According to r²SCAN+rVV10, trigonal La3C2 in P-3m1, no. 164 has an energy per unit area required to peel a layer from the bulk of 59.4 meV Å⁻², an exfoliation energy of 149 meV/atom, a single-layer electronic density of states at the Fermi energy of 0.41 per eV per atom, a monolayer work function of 3.19 eV and a monolayer total magnetic moment of 0.58 μB per formula unit.

At the r²SCAN+rVV10 level, the (-111) surface of triclinic tellurium dioxide in P-1, no. 2 (O termination above O and TeO2) shows an outward displacement of the outermost O atoms relative to the slab centre of -0.18 Å.

At the DFT-r2SCAN level, Re on W's site next to a vacancy of W in 2H-WS2 in P63/mmc (remark: Re_W–v_W(-3) may not be converged; the donor level of Re_W is probably too deep; v_W(-3) may not be converged) shows an association energy (energy released on pairing) for Re_W[0] + V_W[3-] ⇌ (Re_W–V_W)[3-] of 1.26 eV.

At the DFT-r2SCAN level, the (001) surface of triclinic Zr23S32 in P1, no. 1 (Zr3S4 termination above Zr2S4) shows an electron work function of 3.61 eV.

According to DFT-r2SCAN, Ge on Si's site next to Te on Si's site in diamond cubic Si in Fd-3m has a (1+/2+) charge transition level above the VBM of 0.42 eV and a (0/1+) charge transition level above the VBM of 0.68 eV.

At the r²SCAN+U level, the (001) surface of double perovskite CoCa2TeO6 (half a layer of Ca2O2 termination above 2 O) shows a γ_surf of 1.43 J/m2.

At the DFT-HSE06 level, the (10-2) surface of monoclinic CuMgSe2O8 in P2_1/c, no. 14 (O termination above half a layer of Cu and O, from the bulk band edges) shows an electron affinity χ of 5.18 eV.

At the DFT-r2SCAN level, the (100) surface of CoV2S4 in C2/m (ending in half a plane of Co over S) shows a local moment on the cobalt atoms nearest the surface of 1.87 μ_B and a local moment on the vanadium atoms nearest the surface of 1.47 μ_B.

According to r²SCAN+rVV10 with HSE06 band edges, a C-for-As substitution in cubic AlIn3As4 in P-43m, no. 215 has a (1-/0) charge transition level above the VBM of 0.04 eV and a (1-/0) charge transition level below the CBM of 0.99 eV.

According to DFT-r2SCAN, the (10-10) surface of β-MoSi2 in P6222 (ending in Mo over 2 Si) has an electron work function of 3.77 eV. In the lab, MoSi2 (I4/mmm) shows a work function of 4.73 eV.

According to DFT-r2SCAN, the (10-10) surface of hexagonal Mn6YGe6 in P6/mmm, no. 191 (2 Ge termination above 4 Mn and, on the other side, YMn2Ge2 termination above 2 Ge) has a surface energy γ̄ (mean of top and bottom surfaces) of 1.35 J/m2 and a directionally averaged mean tensile surface stress f of 0.1 N/m.

At the DFT-HSE06 level, a Si-for-N substitution in wurtzite indium(III) nitride in P6_3mc, no. 186 (remark: further charges may be stable) shows a (2+/3+) charge transition level above the VBM of 0.63 eV, a (2+/3+) charge transition level below the CBM of 0.04 eV, a (1+/2+) charge transition level above the VBM of 0.66 eV, a (1+/2+) charge transition level below the CBM of 0.02 eV, a (0/1+) charge transition level above the VBM of 0.67 eV and a (0/1+) charge transition level below the CBM of 0.00 eV.